Formula & Symmetry & System & Theory & Remark & Result \\
\hline
Li$_{2}$CaHfF$_{8}$ & I$\bar{4}$, no. 82 & Pb replacing Li (site 2 of 2), 1/4 substitution & LDA & - & net spin magnetization integrated over the cell 1.002 Bohr magnetons; highest spin moment of any atom 0.308 Bohr magnetons \\
Sr$_{2}$Bi$_{2}$O$_{2}$S$_{3}$ (010) & C2/m, no. 12 & 7.9 Å slab & PBEsol & - & CBM depth below vacuum 2.77 eV \\
Sr$_{3}$CaMgIn$_{3}$ & R3m, no. 160 & - & PET-OMat-S (machine-learned potential) & - & K$_{0}$ 27 GPa \\
Sr$_{3}$VSi$_{2}$O$_{8}$ & P$\bar{3}$m1, no. 164 & neutral vacant Sr site (23-fold site), cell size N$_{atoms}$ = 42 & r2SCAN+D3(BJ) & - & net spin magnetization integrated over the cell 7 Bohr magnetons \\
Mo$_{2}$CrMn$_{3}$ & R$\bar{3}$m, no. 166 & - & HSE06 & - & density of states within about 0.4 eV of the Fermi energy 0.804 states/eV per atom \\
Sr$_{9}$CaSi$_{6}$ & C2/m, no. 12 & neutral vacant Sr site (site 2 of 3), cell size N$_{atoms}$ = 32 & r2SCAN & - & density of states within about 0.4 eV of the Fermi energy 0.572 states/eV per atom \\
Ru$_{6}$CoAg & P4/mmm, no. 123 & neutral Ag-on-Co antisite defect, 32-atom host supercell, chemical potentials taken from the elemental phases & r2SCAN & - & formation energy 1.96 eV \\
Pb$_{5}$Se$_{4}$Te & I4/mmm, no. 139 & - & PBEsol & - & V/N 29.5 Å3/atom \\
Mg$_{9}$InSn$_{2}$ & P4/mmm, no. 123 & Pb replacing In, 1/4 substitution & r2SCAN+SOC & doubtful: it includes the strain energy of another functional's geometry & substitution energy 0.07 eV \\
SrSnS$_{3}$ & Cmcm, no. 63 & neutral interstitial S, 30-atom host supercell, chemical potentials taken from the elemental phases & r2SCAN & - & formation energy 1.52 eV \\
AgCu2Cl4 & P-42m & neutral Cu vacancy, 28-atom cell, from the pure elements & r2SCAN+rVV10 & - & formation energy 1.35 eV \\
SrB$_{2}$C$_{2}$ (100) & P4/mbm, no. 127 & 8.1 Å slab & r2SCAN & - & E$_{surf}$ 1.90 J/m^2 \\
PbPt$_{3}$SbZn & Amm2 & - & optB88-vdW & doubtful: it includes the strain energy of another functional's geometry & formation energy -0.23 eV/atom \\
Au7Ag3 & C2/m & Cd substituting for Ag (next to 2 Ag and 10 Au), 16.7% Cd & r2SCAN & - & cell parameter a 14.83 angstrom; length of lattice vector b 4.132 angstrom; unit-cell edge length c 5.822 angstrom; average distance from the dopant site to its 12 nearest neighbors 2.922 angstrom; relative variation of the volume per atom 0.589 % \\
ZrWMo$_{2}$S$_{8}$ & P3m1, no. 156 & La replacing Zr, 1/4 substitution & r2SCAN+rVV10 & - & density of states within about 0.4 eV of the Fermi energy 0.111 states/eV per atom \\
YTaN$_{2}$O (110) & Pnma, no. 62 & 9.2 Å slab & TM & doubtful: it includes the strain energy of another functional's geometry & E$_{surf}$ 2.08 J/m^2 \\
BaRuZnP (100) & P4/nmm, no. 129 & 7.9 Å slab & PBEsol & - & E$_{surf}$ 0.81 J/m^2 \\
YPdAs & P4/nmm, no. 129 & neutral He interstitial, 24-atom host supercell, chemical potentials taken from the elemental phases & PBEsol & - & formation energy 1.69 eV \\
Ti$_{3}$Nb$_{3}$Ir$_{2}$ & Pmm2, no. 25 & neutral vacant Ir site (site 1 of 2), 32-atom host supercell, chemical potentials taken from the elemental phases & optB88-vdW & doubtful: it includes the strain energy of another functional's geometry & formation energy 5.02 eV \\
ZrSn$_{4}$S$_{10}$ & - & P replacing S (site 2 of 5) in a sheet, 1/20 substitution & HSE06 & doubtful & ionization energy 6.80 eV \\
YHfCu$_{4}$ & P4/mmm, no. 123 & - & SevenNet-l3i5 (machine-learned potential) & - & c$_{44}$ 34.60 GPa; Poisson's ratio (Hill) 0.365 \\
CoPTe & P2$_{1}$3, no. 198 & - & r2SCAN & - & hole effective mass (harmonic mean over directions) 0.335 mₑ \\
Ti$_{2}$Ta$_{5}$ & I4/mmm, no. 139 & neutral vacant Ta site (next to 13 Ta and 1 Ti), cell size N$_{atoms}$ = 35 & PBEsol & - & density of states within about 0.4 eV of the Fermi energy 1.429 states/eV per atom \\
NaHgPbSb & F$\bar{4}$3m, no. 216 & - & PBEsol & - & K$_{0}$ 38 GPa \\